Computed values

Compound	Symmetry	Functional	Result	experiment
GaCsP	Immm, no. 71	r2SCAN+rVV10	crystal density 4.03 g/cc; energy above the lowest-energy combination of other phases 43 meV per atom; cohesive energy per atom 2.95 eV/atom	-
Al5CoMn	P4/mmm, no. 123	r²SCAN	crystal density 4.01 g/cc; energy above the lowest-energy combination of other phases 47 meV per atom; cohesive energy per atom 3.98 eV/atom; DOS at the Fermi level 0.28 per eV per atom	-
Os3Ge	P4/mmm, no. 123	r²SCAN	crystal density 19.15 g/cc; energy above the lowest-energy combination of other phases 315 meV per atom; cohesive energy per atom 6.70 eV/atom; DOS at the Fermi level 0.55 per eV per atom	-
AlGeSe	R-3m, no. 166	vdW-DF-cx	crystal density 4.08 g/cc; energy above the lowest-energy combination of other phases 10 meV per atom	-
Cu3Lu2CsSe5	Cmcm, no. 63	r²SCAN	crystal density 6.99 g/cc; energy above the lowest-energy combination of other phases 14 meV per atom; cohesive energy per atom 4.32 eV/atom	-
NaYS2O8	I-4, no. 82	r²SCAN	crystal density 3.84 g/cc; energy above the lowest-energy combination of other phases 58 meV per atom; cohesive energy per atom 5.01 eV/atom	NaYS2O8 (monoclinic, P21/m): density 3.311 g/cm³ (X-ray density, powder XRD)
Al2CaS4	Fddd, no. 70	r²SCAN	crystal density 2.41 g/cc; energy above the lowest-energy combination of other phases -47 meV per atom; cohesive energy per atom 4.65 eV/atom	-
NbHfC	P4/nmm, no. 129	r²SCAN	crystal density 10.55 g/cc; energy above the lowest-energy combination of other phases 110 meV per atom; cohesive energy per atom 7.43 eV/atom; DOS at the Fermi level 0.81 per eV per atom	-
PtGd3	Pnma, no. 62	r²SCAN	crystal density 9.58 g/cc; energy above the lowest-energy combination of other phases 19 meV per atom; cohesive energy per atom 5.13 eV/atom; DOS at the Fermi level 0.86 per eV per atom	-
PdZrAs	Pmmn, no. 59	r²SCAN	crystal density 8.75 g/cc; energy above the lowest-energy combination of other phases 36 meV per atom; cohesive energy per atom 5.21 eV/atom; DOS at the Fermi level 0.38 per eV per atom	-
Ga3NiZr2	P2/m, no. 10	r²SCAN	crystal density 7.51 g/cc; cohesive energy per atom 4.70 eV/atom; DOS at the Fermi level 0.597 per eV per atom	-
Al2Zr2Hf3Si2	P2_1/c, no. 14	r²SCAN	crystal density 8.04 g/cc; cohesive energy per atom 5.88 eV/atom; DOS at the Fermi level 0.701 per eV per atom	-